[r2SCAN+rVV10] unpassivated clean AlAs(110) surface, reaction AsH3(g) → AsH2* + H* (dissociative adsorption; AsH2 goes to the Al atom and H to the As atom) at two bonded surface atoms (bare Al and bare As), 1.36 nm² cell: TS distance between the As and Al atoms that become bonded = 2.55 Å, TS distance between the H and As atoms that become bonded = 1.80 Å, TS bond length of the As–H bond that is cleaved = 2.09 Å, lower bound on the magnitude of the imaginary frequency at the transition state = 478 1/cm